First-principles data

Crystal; Space group; System; Functional; Remark; Result
Ga2C; P-3m1; -; DFT-r2SCAN; -; volume 13 Å³ per atom
Ta5Pt; Cmmm; -; EAM (force field); -; highest Γ-point phonon frequency of the simulation cell 164.5 cm⁻¹
Cr3Pd2; Fmmm; -; DFT-PBEsol; -; electronic density of states near the Fermi level (within about 0.4 eV) 1.066 states/eV per atom
Rb2Ca2SbBi; P4mm; -; DFT-r2SCAN; -; "frequency of the lowest Γ-point optical mode (negative values denote imaginary frequencies) 44.68 cm⁻¹; mean clamped-ion dielectric constant 5.735; n∞ (orientational average) 2.395"
TaNi2Ag; P4/mmm; in the VNi2Ag lattice; DFT-HSE06; doubtful; mean Fermi speed 6.467 10⁵ m/s
Ga4N2PAs; P3m1; -; r2SCAN-L; -; volume 16 Å³ per atom
AgCuIn2Bi2; F222; -; DFT-r2SCAN; -; electronic density of states near the Fermi level (within about 0.2 eV) 0.372 states/eV per atom
Sc3PtIn2; P4/mmm; -; DFT-PBEsol; -; calculated E_gap 0.0 eV
RhSn2; Fm-3m; -; DFT-r2SCAN; without LO-TO splitting; maximum zone-center phonon frequency (no LO-TO splitting) 161 cm⁻¹
TaRh; Cmcm; -; DFT-r2SCAN; -; volume 16 Å³ per atom
ordered Sc0.5In0.25Al0.25N; C2/m; [100] axis strained uniaxially by -1.6%; DFT-r2SCAN; without LO-TO splitting; maximum zone-center phonon frequency (no LO-TO splitting) 674 cm⁻¹
Ca3As2P; P-62m; [0001] axis strained uniaxially by -1.5%; DFT-HSE06; without LO-TO splitting; maximum zone-center phonon frequency (no LO-TO splitting) 415 cm⁻¹